An O atom (bonded to 3 In and 1 Ga at 1.87 to 2.47 Å) in amorphous InGaZnO4 (a-InGaZnO4) (defect-free, quenched sample 5) was studied in LAK on r2SCAN geometries (remark: such values missed their lab check; a learned potential made the glass), where its ¹⁷O QCC (C_Q) equals 2.77 MHz.